According to r²SCAN, Co2B [I4/mcm] has a density of 8.28 g/cm³, an energy above competing phases of 9 meV/atom, a cohesive energy of 5.40 eV/atom and a states at Fermi level of 0.41 per eV per atom. Experiment gives Co2B (I4/mcm) a density of 8100 kg/m³, or 8.1 g/cm³.